DFT results

HfVTi₂Si₈ (Cm, monoclinic) / PET-MAD-S 1.6 (machine-learned potential) / bulk elastic modulus 135 GPa
ordered Bi₂S₁.₅Te₁.₅ (P1̄, triclinic), neutral sulfur-on-tellurium antisite (S(Te)) (3-fold site), 30-atom host supercell, chemical potentials taken from the elemental phases / PBE+D3(BJ) / ΔEf -0.3 eV
rutile germanium dioxide (P4₂/mnm, tetragonal), (110) facet, 9.4 Å thick film / r²SCAN / E_surf 1.3 J/m^2
BiSbS2Te (Cm) / PBE+D3(BJ) / conduction-band effective mass 0.16 mₑ